When BaInO3 [Pm-3m] is calculated with r²SCAN, the total magnetic moment per atom is 0.2 μB/atom. When CuMg2InSe4 [I-4] is calculated with r2SCANh, the total magnetic moment per atom is 0.0 μB/atom. We ran r²SCAN on BaGd2S4 [Pnma] (remark: the magnetic order is undecided) and found that its total magnetic moment per atom is 0.0 μB/atom. We ran r2SCAN+rVV10 on rhombohedral Y4BSe3 [R-3m] (remark: the magnetic order is undecided) and found that its total magnetic moment per atom is 0.1 μB/atom. When In2S [R-3m] is calculated with HSEsol, the total magnetic moment per atom is 0.0 μB/atom. We ran r2SCANh on SrNb6O16 [Amm2] and found that its total magnetic moment per atom is 0.0 μB/atom. We ran r2SCAN+U on rhombohedral CaNi(CO3)2 [R-3] (remark: the magnetic order is undecided) and found that its total magnetic moment per atom is 0.2 μB/atom. We ran r2SCAN+rVV10 on monoclinic Be2Ge2AsP3 [C2] and found that its total magnetic moment per atom is 0.0 μB/atom.